Calculated properties

Within DFT-r2SCAN, Zr3NiIr2In2Al (Amm2) is found to have a size of the In NMR quadrupolar coupling C_Q of 148 MHz, a highest nuclear quadrupole resonance frequency of indium of 24.1 MHz, an electric field gradient V_zz at Al of 0.74 ×10²¹ V/m², an aluminum electric field gradient (EFG) asymmetry parameter of 0.05, a size of the Al NMR quadrupolar coupling C_Q of 2.62 MHz and a highest nuclear quadrupole resonance frequency of aluminum of 0.785 MHz.

Within DFT-r2SCAN, MgAs2O4 (P42/mbc) is found to have a size of the As NMR quadrupolar coupling C_Q of 220 MHz and a highest nuclear quadrupole resonance frequency of arsenic of 111 MHz.

Within r²SCAN+U, LiGaVO4 (C2/m) is found to have a size of the Ga NMR quadrupolar coupling C_Q of 20.6 MHz and a highest nuclear quadrupole resonance frequency of gallium of 10.6 MHz.

Na3(CO3)Cl (R-3c) was studied in DFT-r2SCAN, where its size of the Cl NMR quadrupolar coupling C_Q equals 6.09 MHz and its highest nuclear quadrupole resonance frequency of chlorine equals 3.05 MHz.

Cs2MgSiS4 (Fddd) was studied in r²SCAN+rVV10, where its size of the S NMR quadrupolar coupling C_Q equals 17.6 MHz and its highest nuclear quadrupole resonance frequency of sulfur equals 8.88 MHz.

Within DFT-r2SCAN, the lanthanum nickel gallium germanide La2Ni3GaGe4 (P-4m2) is found to have a size of the Ga NMR quadrupolar coupling C_Q of 18.7 MHz and a highest nuclear quadrupole resonance frequency of gallium of 9.34 MHz.

Hf2MoAl (P4/mmm) was studied in DFT-r2SCAN, where its size of the Mo NMR quadrupolar coupling C_Q equals 1.25 MHz, its highest nuclear quadrupole resonance frequency of molybdenum equals 0.374 MHz, its electric field gradient V_zz at Al equals 0.37 ×10²¹ V/m², its aluminum electric field gradient (EFG) asymmetry parameter equals 0.00, its size of the Al NMR quadrupolar coupling C_Q equals 1.33 MHz and its highest nuclear quadrupole resonance frequency of aluminum equals 0.398 MHz.

the potassium scandium uranium telluride K2Sc2UTe6 (C2/m) was studied in r²SCAN+rVV10, where its size of the Sc NMR quadrupolar coupling C_Q equals 1.84 MHz and its highest nuclear quadrupole resonance frequency of scandium equals 0.394 MHz.

FeRh2Cu intermetallic (P4/mmm) was studied in DFT-r2SCAN, where its size of the Cu NMR quadrupolar coupling C_Q equals 9.14 MHz and its highest nuclear quadrupole resonance frequency of copper equals 4.57 MHz.

CsKSnSeS2 (C2/m) was studied in r²SCAN+rVV10, where its size of the K NMR quadrupolar coupling C_Q equals 0.864 MHz, its highest nuclear quadrupole resonance frequency of potassium equals 0.445 MHz, its electric field gradient V_zz at Sn equals -13.6 ×10²¹ V/m², its tin electric field gradient (EFG) asymmetry parameter equals 0.95, its electric field gradient V_zz at Se equals 38.6 ×10²¹ V/m² and its selenium electric field gradient (EFG) asymmetry parameter equals 0.11.

VAsO2Br (P21/m) was studied in r²SCAN+U, where its size of the As NMR quadrupolar coupling C_Q equals 178 MHz, its highest nuclear quadrupole resonance frequency of arsenic equals 92.5 MHz, its electric field gradient V_zz at Br equals -8.56 ×10²¹ V/m², its bromine electric field gradient (EFG) asymmetry parameter equals 0.87, its size of the Br NMR quadrupolar coupling C_Q equals 63.9 MHz and its highest nuclear quadrupole resonance frequency of bromine equals 35.8 MHz.

Within r²SCAN+rVV10, InAlS3 (Cmc21) is found to have a size of the Al NMR quadrupolar coupling C_Q of 5.55 MHz and a highest nuclear quadrupole resonance frequency of aluminum of 1.63 MHz.

C12H11BrN2O2S (P-1) was studied in r²SCAN+rVV10, where its size of the Br NMR quadrupolar coupling C_Q equals 45.0 MHz and its highest nuclear quadrupole resonance frequency of bromine equals 23.2 MHz.

Within r²SCAN+rVV10, the sodium zirconium bromide Na2ZrBr6 (P-31m) is found to have a size of the Zr NMR quadrupolar coupling C_Q of 1.04 MHz, a highest nuclear quadrupole resonance frequency of zirconium of 0.311 MHz, an electric field gradient V_zz at Br of 12.5 ×10²¹ V/m², a bromine electric field gradient (EFG) asymmetry parameter of 0.06, a size of the Br NMR quadrupolar coupling C_Q of 93.2 MHz and a highest nuclear quadrupole resonance frequency of bromine of 46.6 MHz.

alluaudite-type NaMn3(HPO4)2(PO4) was studied in r²SCAN+U, where its size of the H NMR quadrupolar coupling C_Q equals 0.117 MHz and its highest nuclear quadrupole resonance frequency of hydrogen equals 0.096 MHz.

the sodium lithium fluoride NaLiF2 (R-3m) was studied in DFT-r2SCAN, where its size of the Li NMR quadrupolar coupling C_Q equals 0.082 MHz, its highest nuclear quadrupole resonance frequency of lithium equals 0.041 MHz, its electric field gradient V_zz at F equals -0.118 ×10²¹ V/m² and its fluorine electric field gradient (EFG) asymmetry parameter equals 0.00.